r²SCAN+rVV10 run on bare W(110), inhibitor layer of (3-aminopropyl)triethoxysilane (bound by APTES → SiC7H18NO2* + C2H5O*), 1.48 nm² cell, 0.7 molecules per nm² finished: average N-W bond length to the surface = 2.29 Å, average Si-W bond length to the surface = 2.46 Å, average O-W bond length to the surface = 2.24 Å, mean Bader (QTAIM) charge of a molecule's largest adsorbed fragment = -0.44 e, change in cell dipole moment relative to the uninhibited surface, positive with the positive end outward = 1.54 e Å